Simulation summary

At the PBE+D3(BJ) level, S₆Sn₂Ti in P3̄m1 shows a cell length a of 3.578 Å, a c lattice constant of 17.17 Å, a crystallographic density Dx of 4.167 g cm⁻³, an average nearest-neighbour interatomic distance of 2.526 Å, a shortest Sn nearest-neighbour distance of 2.558 Å and a first-shell Sn bond distance (max.) of 2.558 Å.

According to PBEsol, BaZr₃ in Fm3̄m has a crystallographic density Dx of 6.792 g cm⁻³, an average nearest-neighbour interatomic distance of 3.196 Å, a cell length a of 7.380 Å and a Zr-site bond length averaged over the 8 nearest neighbours of 3.196 Å.